Within r2SCAN, WRe<sub>2</sub>S<sub>2</sub>Se<sub>2</sub>Te<sub>2</sub> in P3m1, No. 156 (remark: doubtful: it includes the strain energy of another functional's geometry) is found to have a formation energy of -0.2 eV/atom.
Within r2SCAN+rVV10+SOC, ordered PbS<sub>0.25</sub>Se<sub>0.5</sub>Te<sub>0.25</sub> in R3m, No. 160 is found to have a formation energy of -0.5 eV/atom.
MoCu<sub>3</sub> in Pm-3n, No. 223 was studied in r2SCAN, where its formation energy equals 0.5 eV/atom.
Sc<sub>2</sub>SbTe in R-3m, No. 166 was studied in MACE-MPA-0 (machine-learned potential), where its formation energy equals -1.1 eV/atom.
Ba<sub>2</sub>BiSbO<sub>2</sub>Te<sub>3</sub> in Cm, No. 8 was studied in r2SCAN, where its formation energy equals -1.6 eV/atom.
Within PET-OMat-S (machine-learned potential), PtPdRu<sub>6</sub>Si<sub>4</sub> in Pm, No. 6 is found to have a formation energy of -0.4 eV/atom.
Ba<sub>2</sub>SrAg<sub>3</sub>In<sub>9</sub> in Fmm2, No. 42 was studied in MS-PBEl (remark: doubtful: it includes the strain energy of another functional's geometry), where its formation energy equals -0.4 eV/atom.
CuAlSe<sub>2</sub> in Pmn2<sub>1</sub>, No. 31 was studied in PBEsol, where its formation energy equals -0.5 eV/atom.
In<sub>4</sub>NAsSb<sub>2</sub> in P3m1, No. 156 was studied in r2SCAN, where its formation energy equals 0.0 eV/atom.
Ni2CuSn in Pmmn was studied in mBEEF, where its formation energy equals -0.2 eV/atom.
Within PBEsol, Sr<sub>2</sub>MnNbO<sub>6</sub> in Fm-3m, No. 225 (started as Fm-3m) (remark: doubtful) is found to have a formation energy of -2.8 eV/atom.
Within PET-OMAD-S+D3(BJ) (machine-learned potential), Ga2SeS in P21/m is found to have a formation energy of -0.6 eV/atom.
Within SCAN+rVV10, Rh<sub>5</sub>Zn<sub>4</sub>Al in P4/mmm, No. 123 (remark: doubtful: it includes the strain energy of another functional's geometry) is found to have a formation energy of -0.6 eV/atom.
Cs<sub>2</sub>MgPb in Cmcm, No. 63 was studied in MACE-MPA-0 (machine-learned potential), where its formation energy equals -0.1 eV/atom.
Nb2AlN in P63/mmc was studied in r2SCAN+rVV10, where its formation energy equals -0.9 eV/atom.
Sc<sub>2</sub>SiSe in R-3m, No. 166 was studied in LAK (remark: doubtful: it includes the strain energy of another functional's geometry), where its formation energy equals -1.2 eV/atom.
TaCu<sub>2</sub>In in P4/mmm, No. 123 was studied in HSE06 (remark: doubtful: it includes the strain energy of another functional's geometry), where its formation energy equals 0.1 eV/atom.
ordered Hf<sub>0.2</sub>Ti<sub>0.8</sub>S<sub>2</sub> in P-3m1, No. 164 was studied in HSE06+D3(BJ) (remark: doubtful: it includes the strain energy of another functional's geometry), where its formation energy equals -1.6 eV/atom.
Within r2SCAN, Ti<sub>2</sub>Mo in C2/m, No. 12 is found to have a formation energy of -0.1 eV/atom.
Within AM05, ordered MgGeP<sub>1.5</sub>As<sub>0.5</sub> in Pm, No. 6 (remark: doubtful: it includes the strain energy of another functional's geometry) is found to have a formation energy of -0.2 eV/atom.
Within MS-PBEl, Fe5Ge2 in C2/m (spins ferromagnetic) (remark: doubtful: it includes the strain energy of another functional's geometry) is found to have a formation energy of -0.1 eV/atom.
ordered BeCd<sub>0.5</sub>Zn<sub>0.5</sub>Se<sub>2</sub> in I-42m, No. 121 was studied in HSE06 (remark: doubtful: it includes the strain energy of another functional's geometry), where its formation energy equals -0.8 eV/atom.
Fe<sub>2</sub>Pt<sub>3</sub>Mn<sub>2</sub> in C2/m, No. 12 was studied in r2SCAN (remark: not the ground state), where its formation energy equals -0.4 eV/atom.
Within PBEsol, V<sub>10</sub>Si<sub>6</sub>C in P-31m, No. 162 is found to have a formation energy of -0.7 eV/atom.
Within AM05, Zr2Hf4TaMoGe4 in I4mm (remark: doubtful: it includes the strain energy of another functional's geometry) is found to have a formation energy of -0.4 eV/atom.
Within optB88-vdW, Ti<sub>3</sub>TaAl<sub>2</sub>N<sub>2</sub> in P-6m2, No. 187 (remark: doubtful: it includes the strain energy of another functional's geometry) is found to have a formation energy of -1.3 eV/atom.
Within PBEsol, Zr4Hg in C2/m is found to have a formation energy of -0.1 eV/atom.
Within PBEsol, NbRh2 in I4/mmm is found to have a formation energy of -0.3 eV/atom.
BaGe2As2 in P42mc was studied in r2SCAN, where its formation energy equals -0.6 eV/atom.
Within r2SCAN, BaHfS<sub>3</sub> in R-3, No. 148 is found to have a formation energy of -2.1 eV/atom.
Within r2SCAN, YTiPd6 in Pmm2 is found to have a formation energy of -0.7 eV/atom.
Y<sub>2</sub>CoCrO<sub>6</sub> in R-3, No. 148 was studied in PBEsol, where its formation energy equals -2.6 eV/atom.